Simulation summary

crystal  space group  case  method  result
zircon VLuO₄  -  (100) face, on: cation  r2SCAN  adsorption energy of H2O on a metal or metalloid ion -0.92 eV; adsorption energy of NH3 on a metal or metalloid ion -1.06 eV; adsorption energy of H2O on a metal or metalloid ion less that of NH3 0.14 eV
tetragonal AlGa₂Hf  No. 119  (112) face  r2SCAN  adsorption energy of whole CH4 in r2SCAN -0.15 eV
monoclinic Bi₃₁In₃₃O  No. 6  -  r²SCAN+rVV10  volume 30.2 Å³/atom
NaAl7O2N6  P2/m  -  r2SCAN  density 3.10 g/cm³; energy above competing phases 43 meV/atom; cohesive energy 5.67 eV/atom
rhombohedral Ti₆N₇  No. 148  -  r2SCAN  formation energy -1.84 eV/atom
triclinic CuP₃O₈  No. 2  -  r²SCAN+rVV10  magnetic moment 0.00 μB/atom
monoclinic InCdAgSe₃  No. 8  H interstitial defect  r²SCAN+rVV10, against HSE06's band edges  formation energy of interstitial H⁺ at the valence-band top 0.78 eV
monoclinic Hf₁₂Sc₁₆CsB₆S₂₄  No. 10  -  r²SCAN+rVV10  formation energy -1.82 eV/atom